Compound & Space group & System & Functional & Remark & Result \\
\hline
AgAl & - & (100) film, about 9 Å thick ({110} on the underlying cubic axes), with In for the outermost Al & DFT (r2SCAN) & doubtful & density of states within about 0.2 eV of the Fermi level 0.354 states/eV per atom \\
ZrRh$_3$Zn$_2$ intermetallic & P-3m1, trigonal & (10-10) facet, 11.3-Å-thick slab & hybrid DFT (HSE06) & - & density of states within about 0.2 eV of the Fermi level 0.302 states/eV per atom \\
Pd$_4$Ag intermetallic & Immm, orthorhombic & (001) facet, 13.8-Å-thick slab & N12 & - & density of states within about 0.2 eV of the Fermi level 1.815 states/eV per atom \\
Cu$_3$In$_2$ intermetallic & P-3m1, trigonal & (0001) facet, 16.1-Å-thick slab & hybrid DFT (HSE06) & - & density of states within about 0.2 eV of the Fermi level 0.269 states/eV per atom \\
Mg$_3$Zn$_2$Sn intermetallic & P4/mmm, tetragonal & (110) facet, 9.4-Å-thick slab & BEEF-vdW & - & density of states within about 0.2 eV of the Fermi level 0.390 states/eV per atom \\
ScIrCoIn intermetallic & F-43m, cubic & (110) facet, 6.7-Å-thick slab & DFT-PBEsol & - & density of states within about 0.2 eV of the Fermi level 0.743 states/eV per atom \\
In$_2$Au$_2$Sn intermetallic & P-3m1, trigonal & - & hybrid DFT (HSE06) & - & density of states within about 0.2 eV of the Fermi level 0.325 states/eV per atom \\
Sc$_4$HfRu intermetallic & P4/mmm, tetragonal & (110) facet, 6.8-Å-thick slab & DFT (r2SCAN) & - & density of states within about 0.2 eV of the Fermi level 1.408 states/eV per atom \\
RuIr$_4$ intermetallic & R-3m, rhombohedral & (10-11) facet, 4.7-Å-thick slab & DFT-PBEsol & - & density of states within about 0.2 eV of the Fermi level 1.433 states/eV per atom \\
fcc iridium & - & - & DFT (r2SCAN) & - & density of states within about 0.2 eV of the Fermi level 0.878 states/eV per atom; mean Fermi velocity 8.159 10⁵ m/s \\
zirconium osmium arsenide (ZrOsAs) & P-62m, hexagonal & (10-10) facet, 5.7-Å-thick slab & rev-vdW-DF2 & - & density of states within about 0.2 eV of the Fermi level 0.686 states/eV per atom \\
Sc$_3$As$_2$S & - & film with its surfaces parallel to the (10-10) planes, t$_{film}$ ≈ 10 Å, surface ∥ parent {211}_cubic, outermost Sc → In & DFT-PBEsol & - & density of states within about 0.2 eV of the Fermi level 0.194 states/eV per atom \\
SnAs & P63/mmc & - & HISS & - & density of states within about 0.2 eV of the Fermi level 0.196 states/eV per atom; mean Fermi velocity 13.05 10⁵ m/s \\
iron tin germanide (Fe$_3$SnGe) & R-3m, rhombohedral & - & DFT-PBEsol & - & density of states within about 0.2 eV of the Fermi level 0.602 states/eV per atom; spin polarisation near the Fermi level 0.02 %; shear modulus (Hill average) 71.98 GPa; Young's modulus (Hill average) 182.6 GPa; elastic constant C11 252.3 GPa; elastic constant C12 111.9 GPa \\
HfTa$_5$Mo$_4$ intermetallic & P4/mmm, tetragonal & - & DFT (r2SCAN) & - & density of states within about 0.2 eV of the Fermi level 0.889 states/eV per atom \\
Mn2Ga2Se5 & P-3m1 & sheet, 1 layer & DFT (LDA) & not the ground state & density of states within about 0.2 eV of the Fermi level 0.284 states/eV per atom; largest spin moment on one atom 4.077 μB \\
NiS2 & - & (100) film, about 9 Å thick, with Se for the outermost S & DFT (r2SCAN) & - & density of states within about 0.2 eV of the Fermi level 0.662 states/eV per atom \\
CrP4 & C2/c & (001) surface, 10.6 Å film & vdW-DF2 & - & density of states within about 0.2 eV of the Fermi level 0.346 states/eV per atom; spin polarisation near the Fermi level 11.22 %; largest spin moment on one atom 1.307 μB \\
ScHfZnIn intermetallic & P4mm, tetragonal & - & DFT-PBEsol & - & density of states within about 0.2 eV of the Fermi level 0.726 states/eV per atom; mean Fermi velocity 2.470 10⁵ m/s; shear modulus (Hill average) 38.45 GPa; Young's modulus (Hill average) 101.8 GPa; elastic constant C11 136.7 GPa; elastic constant C12 60.29 GPa \\
MgZn$_2$ intermetallic & C2/c, monoclinic & (001) facet, 9.6-Å-thick slab & DFT (LDA) & - & density of states within about 0.2 eV of the Fermi level 0.272 states/eV per atom \\
Sr$_2$AgAl intermetallic & P2$_1$/m, monoclinic & (100) facet, 11.9-Å-thick slab & r2SCAN+D3(BJ)-ATM & - & density of states within about 0.2 eV of the Fermi level 0.651 states/eV per atom \\
Mg$_2$PdAu$_6$ intermetallic & C2/m, monoclinic & (010) facet, 3.9-Å-thick slab & rev-vdW-DF2 & - & density of states within about 0.2 eV of the Fermi level 0.398 states/eV per atom \\
TiPdP & Pnma & (001) surface, 14.6 Å film & DFT (r2SCAN) & - & density of states within about 0.2 eV of the Fermi level 0.812 states/eV per atom \\
CoPd$_4$Ni$_3$ intermetallic & P3m1, trigonal & (11-20) facet, 3.9-Å-thick slab & DFT-PBEsol & - & density of states within about 0.2 eV of the Fermi level 1.662 states/eV per atom; spin polarisation near the Fermi level -57.50 %; largest spin moment on one atom 2.052 μB \\
lithium iron nitride (LiFeN) & Pmn2$_1$, orthorhombic & (100) facet, 5.7-Å-thick slab & DFT (LDA) & - & density of states within about 0.2 eV of the Fermi level 0.567 states/eV per atom; spin polarisation near the Fermi level -67.11 %; largest spin moment on one atom 2.111 μB \\
La3NiIn3Ge2 & P-62m & - & optPBE-vdW & - & density of states within about 0.2 eV of the Fermi level 0.590 states/eV per atom \\
titanium arsenide (Ti$_2$As) & Pnma, orthorhombic & (001) facet, 8.1-Å-thick slab & hybrid DFT (HSE06) & - & density of states within about 0.2 eV of the Fermi level 0.497 states/eV per atom \\
ScZr$_4$Ru$_5$ intermetallic & P4/mmm, tetragonal & (110) facet, 6.8-Å-thick slab & hybrid DFT (HSE06) & - & density of states within about 0.2 eV of the Fermi level 0.639 states/eV per atom \\
Fe$_2$Ir$_5$Ni$_2$ intermetallic & - & film with its surfaces parallel to the (001) planes, around 11 Å in thickness, indices relative to the ordered structure's axes, outermost Fe exchanged for Ru & rev-vdW-DF2 & - & density of states within about 0.2 eV of the Fermi level 1.310 states/eV per atom; spin polarisation near the Fermi level 2.01 %; largest spin moment on one atom 2.273 μB \\
Pd2AuBi & - & (110) film, about 9 Å thick, with Pt for the outermost Au & HSE12s & doubtful & density of states within about 0.2 eV of the Fermi level 0.350 states/eV per atom \\
MoIr intermetallic & - & film with its surfaces parallel to the (110) planes, t$_{film}$ ≈ 10 Å, surface ∥ parent {100}_cubic, outermost Ir → Cu & DFT-PBEsol & - & density of states within about 0.2 eV of the Fermi level 0.949 states/eV per atom \\
WPt$_8$ intermetallic & I4/mmm, tetragonal & (001) facet, 5.8-Å-thick slab & optPBE-vdW & - & density of states within about 0.2 eV of the Fermi level 1.103 states/eV per atom \\